HSE06 ΔSCF on r2SCAN geometries run on monoclinic HfO2 (space group P21/c), S_O-In_Hf complex, charge +1, on the O site with 3 Hf at 2.04 to 2.14 Å, atom: S with 1 O at 1.71 Å, 1 In at 2.42 Å and 4 Hf at 2.51 to 3.32 Å, part of the defect (remark: such values missed their lab check, which had only other elements) finished: S 2p core-level binding energy shift relative to substitutional S on the O site in charge state 0 = 3.00 eV
r2SCAN ΔSCF run on 2H-MoS2, Nb_Mo, 2H polytype, at the measured lattice, charge -1, atom: S with 2 Mo at 2.41 Å and 1 Nb at 2.44 Å, 2.4 Å from the defect (remark: such values missed their lab check, which had only other elements) finished: S 2p binding energy shift with respect to the pristine bulk = -0.66 eV, initial-state term of ΔEB(S 2p) (defective minus perfect crystal) = -0.70 eV, ΔEB(S 2p) due to final-state effects (vs. the pristine host) = 0.04 eV
PBEsol ΔSCF on r2SCAN geometries run on zinc blende ZnS (space group F-43m), V_S-Ag_Zn complex, charge -1, atom: S with 3 Zn at 2.29 to 2.31 Å and 1 Ag at 2.75 Å, 2.2 Å from the defect (remark: such values missed their lab check, which had only other elements) finished: S 2p binding energy shift with respect to the pristine bulk = -0.81 eV
HSE06 ΔSCF on r2SCAN geometries run on Al1 N1, S_N-Li_Al complex, charge -1, atom: S with 1 Li at 2.18 Å and 3 Al at 2.18 to 2.21 Å, part of the defect (remark: such values missed their lab check, which had only other elements) finished: S 2p core-level binding energy shift relative to substitutional S on the N site in charge state +1 = -1.63 eV
HSE06 ΔSCF on r2SCAN geometries run on 4H-SiC (space group P63mc), V_Si-S_C complex, 4H polytype, charge -2, on the Si site with 4 C at 1.88 to 1.89 Å and the C site with 4 Si at 1.88 to 1.90 Å, atom: S with 3 Si at 2.17 to 2.19 Å, part of the defect (remark: such values missed their lab check, which had only other elements) finished: S 2p core-level binding energy shift relative to substitutional S on the C site in charge state +2 = -2.54 eV
HSE06 ΔSCF on r2SCAN geometries run on In1 P1, H_i-S_P complex, charge 0, atom: S with 4 In at 2.58 to 3.20 Å, part of the defect (remark: such values missed their lab check, which had only other elements; one k-point can split like atoms by about 0.3 eV) finished: S 2p core-level binding energy shift relative to substitutional S on the P site in charge state +1 = -0.60 eV
HSE06 ΔSCF on r2SCAN geometries run on Ga1 P1, Zn_Ga-S_P complex, charge 0, atom: S with 3 Ga at 2.40 to 2.41 Å and 1 Zn at 2.49 Å, part of the defect (remark: such values missed their lab check, which had only other elements; one k-point can split like atoms by about 0.3 eV) finished: S 2p core-level binding energy shift relative to substitutional S on the P site in charge state +1 = -0.51 eV
HSE06 ΔSCF on r2SCAN geometries run on 2H-WS2, V_S-Nb_W complex, 2H polytype, at the measured lattice, charge -1, atom: S with 2 W at 2.37 Å and 1 Nb at 2.42 Å, 2.4 Å from the defect (remark: such values missed their lab check, which had only other elements) finished: S 2p binding energy shift with respect to the pristine bulk = -0.86 eV